Calculated properties

formula & symmetry & case & method & remark & result \\
\hline
HfO2 & Pca21 & Ti on Hf's site, charge -1, spin 1/2, about C1 symmetry, nucleus: O with 3 Hf at 2.09 to 2.20 Å and 1 Ti at 2.18 Å, 2.18 Å from the atom with the most spin & r2SCAN on HSE06 geometries & the electron may be partly the host's own & ¹⁷O C$_Q$ -1.55 MHz; integrated spin magnetization in the atom's Voronoi volume 0.014 electrons \\
short-circuited TiN(111)/Al$_{0.67}$Sc$_{0.33}$N(0001)/TiN(111) capacitor with a wurtzite film and Ti-terminated electrodes & - & 8 cation planes thick, ordered alloy with zigzag chains of the rarer cation, rock-salt TiN strained to fit the film, abrupt single-domain model, with 1/3 H added for each outermost cation at its top interface, at the bottom electrode & RPBE on r2SCAN+rVV10 geometries & the same calculation in r2SCAN+rVV10 missed its lab check; the electrode is strained by up to 5.6%; includes any change in the interface's bonding & change in electron barrier height on polarisation reversal (pointing away from the electrode minus towards it) -1.01 eV \\
Si-O bond-breaking step in wet etching of low-k OSG (modeled by the Si(CH$_3$)(OH)$_2$-OSiH$_3$ cluster) by aqueous F⁻ & - & 2 further explicit waters, etchant at 1 mol/L, associative path & r2SCAN-D4/SMD//B3LYP-D4 & this method missed its lab check & G$_{rel}$ of the reactant complex (RC) at 25 °C, with the infinitely separated reactants set to zero -3.7 kJ/mol; ΔG‡(TS1) vs. separated reactants (Si–F formation, 25 °C) 38.0 kJ/mol; G(adduct intermediate) − G(separated reactants) at 25 °C 23.7 kJ/mol; G(TS2) − G(separated reactants) for the Si–O bond-breaking step at 25 °C 41.7 kJ/mol; relative free energy of the product complex (PC) at 25 °C, with the sum of the isolated reactants set to zero 4.5 kJ/mol \\
Ge(110) with every top Ge atom bearing a single H & - & etch step (*Ge)(*GeH)2Ge• + HCl(g) → (*Ge)(*GeH)2GeCl + H(g) (the dangling bond taking Cl from HCl), 1.36 nm² cell & r2SCAN+rVV10 & - & length of the newly formed Ge-Cl bond in the product 2.21 Å \\
MoS2 & - & recoiling S atom, 2H polytype, bonded to 3 Mo, 150-atom cell at 0 K, at r2SCAN+rVV10's lattice, kicked about 3° off [10-10], 65° from pointing at a bonded neighbour, on a line that passes 1.4 Å from the Mo atom 3.7 Å ahead & r2SCAN molecular dynamics & - & maximum PKA displacement at a recoil energy of 6.91 eV 1.49 Å; maximum PKA displacement at a recoil energy of 9.95 eV 2.35 Å; maximum PKA displacement at a recoil energy of 11.9 eV 2.81 Å; maximum PKA displacement at a recoil energy of 14.3 eV 3.31 Å; maximum PKA displacement at a recoil energy of 15.7 eV 3.95 Å; maximum PKA displacement at a recoil energy of 17.2 eV 4.65 Å \\
4H-SiC & P6$_3$mc, hexagonal & pair made of nitrogen incorporated on the carbon sublattice and a vacancy on the carbon sublattice, on the hexagonal site of C and the quasi-cubic site of C, net spin 1 μB at charge 0 and 0 μB at charge -1 & HSE06 & such values missed their lab check & energy released on relaxing charge state 0 from the equilibrium geometry of charge state -1 to its own 0.47 eV; Huang–Rhys factor in charge state 0, starting from the geometry of charge state -1 9.0; effective harmonic phonon energy of the q = 0 potential energy curve in the 0/-1 configuration coordinate diagram 46 meV; energy released on relaxing charge state -1 from the equilibrium geometry of charge state 0 to its own 0.51 eV; Huang–Rhys factor in charge state -1, starting from the geometry of charge state 0 8.8; effective harmonic phonon energy of the q = -1 potential energy curve in the 0/-1 configuration coordinate diagram 52 meV \\
amorphous oxide of In and Ga in the atomic ratio 2:1 & - & O atom (bonded to 2 In and 1 Ga at 1.89 to 2.04 Å), defect-free, quenched sample 6 & HSE06 on r2SCAN geometries & such values missed their lab check; a learned potential made the glass & ¹⁷O quadrupolar coupling constant C_Q 5.89 MHz \\
reconstructed bare β-Si$_3$N$_4$(0001) & - & one impact of a neutral 35 eV Ar atom, incident along the normal, aimed at a point 0.1 Å from the highest Si atom, on a line that passes 0.10 Å from Si 0.6 Å below the top and 1.66 Å from N at the top, slab at 0 K, at the moment of the greatest force on the projectile & r2SCAN molecular dynamics & one trajectory, not a mean & force acting on the projectile 67.0 eV/Å; distance from the impinging particle to its closest silicon neighbor 1.41 Å; projectile depth d below the host's uppermost atom (d < 0 above it) -0.63 Å; kinetic energy of the projectile 8.12 eV \\
TiCl$_4$* + H* → TiCl$_3$* + HCl* step on Si-terminated TiSi$_2$(111) in the C54 structure at 17.6 nm⁻² H precoverage & - & 1.36 nm² cell & harmonic transition-state theory on RPBE//rev-vdW-DF2 & the surface itself rearranges; the layer has a lower arrangement that the search missed; the barrier may be too high, as the path starts above the reactants' lowest state; the layer rearranges into a higher form than its reference, and a lower one may exist; the search may have missed a lower arrangement of the layer; may include a further rebuilding of the surface; may be too fast, as any rise to the separated fragments isn't counted & log10 of the forward reaction rate per site in s⁻¹ at unit coverages and 200 °C -8.8; log10 of the forward reaction rate per site in s⁻¹ at unit coverages and 300 °C -4.9; log10 of the forward reaction rate per site in s⁻¹ at unit coverages and 400 °C -2.2 \\
reduced-density amorphous InGaZnO$_4$ (ρ = 5.53 g cm⁻³) & - & metal with a share of the trapped electrons at an O vacancy holding one H (charge -1; with two electrons trapped on metals) & r2SCAN & such values missed their lab check, which had only other elements; a learned potential made the glass; some sites may ionize in a larger cell; some sites aren't minima in HSE06; some sites include a lasting rearrangement of the glass; most sites are probably less stable than at charge +1 & mean absolute value of C_Q(In-115) over the 3 sites bonded to 4 O plus 1 H 265 MHz \\
SiO$_2$/Si(110) interface & - & O atom (bonded to 1 B at 1.36 Å and 1 Si at 1.62 Å with an angle of 130°; bonded to the added B; 5.2 Å into the amorphous SiO2 from the interface) at a Si dangling bond (backed by three O) with B in place of the Si (charge 0; 4.1 Å into the amorphous SiO2 from the interface) in a stack & HSE06 ΔSCF & atoms' shifts narrowly missed their lab check; one small model of the interface & O 1s core-electron binding energy shift (ΔCEBE), zeroed at the interior average of the amorphous SiO$_2$ film without the defect 0.13 eV \\
α-quartz SiO$_2$(0001), geminal silanol coverage 9.7 nm⁻² & - & reaction O-H* + SiH3(NiPr2) → O-SiH3* + HNiPr2 (first ligand exchange), 1.44 nm² cell & rev-vdW-DF2//r2SCAN+rVV10 & not checked against measurements & binding energy before reaction (negative if bound) -0.61 eV; reaction energy ΔE, separated reactants → separated products -0.54 eV; ΔE$_{rxn}$ from the separated reactants to the adsorbed products, prior to desorption -0.77 eV; ΔE$_{des}$ of the gaseous product 0.23 eV \\
RhSi & Pnma, orthorhombic & anti-site disordering, long-range order parameter 0.50, where 1 is ordered and 0 random, atoms at rest, averaged over directions & LDA + Kubo-Greenwood on PBEsol geometries & not checked against measurements; the lattice partly rebuilt itself on relaxing; a cell changed shape, which a film might not allow; not fully relaxed & residual resistivity ρ$_0$ 248 uOhm cm \\
the gas-phase abstraction Ti(CH3)Cl3 + CH3 → Ti(CH3)Cl2 + CH3Cl & - & - & PBE0-D3(BJ)//ωB97X-D3(BJ) & the same calculation in ωB97M-V missed its lab check on activation energies; the saddle lies below the separated products & enthalpy of activation at 298 K (doublet pathway, from separated reactants) 46.1 kJ/mol \\
CH3OH adsorbed on Al-terminated Ni2Al3(10-11) & - & - & optB88-vdW//rev-vdW-DF2 & the same calculation in rev-vdW-DF2 missed its lab check & adsorbate binding energy (negative = attractive) -0.96 eV; ΔE$_f$ (vs. CH$_4$(g), H$_2$O(g), H$_2$(g)) 0.19 eV \\
amorphous oxide of In and Zn in the atomic ratio 1:2 & - & Zn atom (bonded to 4 O; 3.53 Å from the defect) at two interstitial H from a split H2 (charge 0; as one H on metal and a hydroxyl; the metals nearest to either H are Zn at 1.6 Å, Zn at 2.4 Å, Zn at 2.4 Å, Zn at 2.5 Å and In at 2.6 Å) & LAK on r2SCAN geometries & such values missed their lab check; a learned potential made the glass & ⁶⁷Zn quadrupole coupling constant (C_Q) -26.8 MHz \\
elementary step NH$_2$* + * → NH* + H* on Rh(100) & - & - & r2SCAN+rVV10//rev-vdW-DF2 & the same calculation in rev-vdW-DF2 missed its lab check & barrier height from the adsorbed reactant to the transition state 1.15 eV \\
baddeleyite (ZrO$_2$) & - & pair made of chlorine incorporated on the oxygen sublattice and fluorine incorporated on the oxygen sublattice, charge +1, spin 1/2, on the O site with 3 Zr at a mean 2.09 Å and the O site with 3 Zr at a mean 2.09 Å, about C1 symmetry, nucleus: Zr with 7 O at 2.05 to 2.26 Å, 3.23 Å from the atom with the most spin & DD-PBE0 on HSE06 geometries & hardly checked against measurements for such a metal; the orbital term is left out, and may be large; the isotropic part lacks core polarization & ⁹¹Zr dipolar hyperfine term T (A∥ = a$_{iso}$ + 2T) -0.94 MHz \\
pristine (111) facet of Ag & - & ordered monolayer of the phosphonic acid C8H19O3P (R-PO(OH)2 → RPO3* + H2, R = octyl), 4.63 molecules per nm², 1 per cell & rev-vdW-DF2 & this kind of calculation missed its lab check & adlayer thickness from the outermost atom of the uncoated surface to that of the adsorbates, disregarding hydrogen 10.8 Å \\
interstitial H in non-crystalline In-Hf oxide of metal ratio In:Hf = 5:1 & - & 155-atom sample no. 6, Fermi level at the conduction band minimum, against ½H2 & HSE06 & a learned potential made the glass; not checked against measurements; includes a lasting rearrangement of the glass & formation energy E$_f$ at the most favorable site for OH with two neighboring trapped electrons at charge -1 0.20 eV \\
cleavage by aqueous HF of the Si–N bond of SiF$_2$-NH in cyclic SiF$_2$NH(SiH$_2$NH), a cluster model for silicon nitride & - & 3 further explicit waters, etchant at 1 mol/L, an alternative to the lowest path found, associative path & ωB97M-V/C-PCM//B3LYP-D4 & this method missed its lab check; ωB97M-V's Si-N barriers are far below those from measured etch rates & overall free-energy barrier ΔG‡ (25 °C, largest climb from the reactants or any earlier minimum) 42.0 kJ/mol \\
HfZrO4 & Pc & Y on Hf's site next to Y on Zr's site, polar orthorhombic phase, Hf and Zr in alternate (001) planes, charge -1, spin 1/2, about C1 symmetry, nucleus: Y with 8 O at 2.15 to 2.98 Å, part of the defect, 2.38 Å from the atom with the most spin & PBEsol on HSE06 geometries & this charge is never the stable one & integrated spin magnetization in the atom's Voronoi volume -0.001 electrons \\
amorphous oxide of Ga and Zn in the atomic ratio 1:1 & - & Zn atom (bonded to 4 O; 2.72 Å from the defect) at interstitial H (charge -1; as a hydroxyl; nearest metals Zn at 2.6 Å, Ga at 2.6 Å, Zn at 2.7 Å, Zn at 2.8 Å and Ga at 2.9 Å) & HSE06 on r2SCAN geometries & such values missed their lab check; a learned potential made the glass; metals trap two of the electrons; the sign means little, as η is near 1 & ⁶⁷Zn quadrupole coupling constant (C_Q) 22.0 MHz \\
amorphous In-Ga-Zn oxide (In:Ga:Zn = 1:1:2) & - & O atom (bonded to 1 In, 1 Ga and 1 Zn; 2.96 Å from the defect) at an O vacancy holding one H (charge +1; as H on metal; the missing O was bonded to 1 Ga and 2 Zn; nearest metals Ga at 1.9 Å, Zn at 1.9 Å, Zn at 2.5 Å, Ga at 3.3 Å and Zn at 3.4 Å) & HSE06 on r2SCAN geometries & such values missed their lab check; a learned potential made the glass & ¹⁷O quadrupolar coupling constant C_Q 4.46 MHz \\
wurtzite GaN & P6$_3$mc, hexagonal & pair made of cadmium incorporated on the gallium sublattice and indium incorporated on the gallium sublattice, charge +1, spin 1, about C1 symmetry & r2SCAN on HSE06 geometries & - & integrated spin density summed over all Cd sites 0.06 electrons; integrated spin density summed over all Ga sites -0.07 electrons; integrated spin density summed over all In sites 0.00 electrons; integrated spin density summed over all N sites 2.00 electrons \\
cubic Y$_2$O$_3$ & - & interstitial platinum atom, in the lowest form on its migration path & HSE06 & a rival form or path lies close; not checked against measurements & relaxation volume ΔV$_{rel}$ of the +2 charge state, Fermi energy at the valence band edge 14.0 Å^3; defect relaxation volume in charge state +2 at E$_F$ = E$_{CBM}$ 23.3 Å^3 \\
amorphous oxide of In and Ga in the atomic ratio 1:1 & - & Ga atom (neighbours O at 1.84, 1.87 and 1.87 Å; H at 1.67 Å; nearest metal Ga at 2.98 Å; 1.67 Å from the defect) at an O vacancy holding one H (charge +1; as H on metal; the missing O was bonded to 3 Ga; nearest metals Ga at 1.7 Å, Ga at 2.0 Å, Ga at 2.3 Å, Ga at 3.3 Å and In at 3.5 Å) & r2SCAN ΔSCF & not checked against measurements; a learned potential made the glass; without the cell's charged background, about 0.2 eV higher per unit of positive charge & ΔE$_B$(Ga 2p) with respect to the pristine-film Ga average 0.20 eV \\
amorphous GeS2 & - & one Cl2 molecule, at one cell's bottleneck, centred 1.77 Å from the nearest atom of the undisturbed glass, closest contact Cl to S 3.04 Å & r2SCAN+rVV10 & not checked against measurements; a learned potential made the glass; for the intact gas, which may also react with the glass; the gas reacts beyond the saddle; the barrier is only a lower bound for its path & activation energy of permeability (peak of the lowest-barrier path across the glass, gas-phase reference) 0.45 eV; migration barrier from the lowest-energy site to the highest saddle point on the most favorable path through the glass 0.92 eV; ZPE correction to the activation energy of permeation 0.02 eV \\
HfO2 on Si(001) & - & Si atom (bonded to 1 O at 1.62 Å, 1 N at 1.84 Å and 2 Si at 2.41 to 2.44 Å; bonded to the added N; 0.8 Å into the Si from the interface) at a Si dangling bond (backed by three Si) with N in place of the Si (charge 0; 1.2 Å into the Si from the interface) in a stack & HSE06 ΔSCF & atoms' shifts narrowly missed their lab check; one small model of the interface; the frozen core made Si's shifts 12% too large in test molecules & Si 2p binding energy shift with respect to the average in the interior of defect-free silicon 1.22 eV \\
gas-phase oxidative-addition pathway from Ru(C$_6$H$_6$) + CH$_4$ to RuH(C$_6$H$_6$)(CH$_3$) & - & - & PBE0-D3(BJ)//ωB97X-D3(BJ) (ωB97X-V for some structures) & the same calculation in ωB97M-V missed its lab check on activation energies; spin-contaminated; a lower saddle may exist; a far lower saddle may exist & relative enthalpy ΔH of the singlet TS in step 2 of 2 at 298 K (separated reactants as zero) 13.3 kJ/mol \\
c-BN & - & pair made of carbon incorporated on the nitrogen sublattice and carbon incorporated on the nitrogen sublattice, charge 0 & r2SCAN & such values missed their lab check & ΔE$_B$(N 1s) relative to the perfect crystal (initial state, mean of 2 atoms 2.2 Å from the defect centre) -0.29 eV; ΔE$_B$(N 1s) relative to the perfect crystal (initial state, mean of 3 atoms 2.9 Å from the defect centre) -0.17 eV; ΔE$_B$(N 1s) relative to the perfect crystal (initial state, mean of 2 atoms 3.3 Å from the defect centre) -0.08 eV; ΔE$_B$(N 1s) relative to the perfect crystal (initial state, mean of 2 atoms 3.8 Å from the defect centre) 0.30 eV \\
reaction Ru(acac)* → Ru(CH3C(O)CHC(CH2)O)* + H* on Al/Ru-terminated RuAl(110) & - & acac: acetylacetonate & optB88-vdW//rev-vdW-DF2 & this method puts whole depositions too far uphill & Δ$_r$E for separately adsorbed species -0.34 eV \\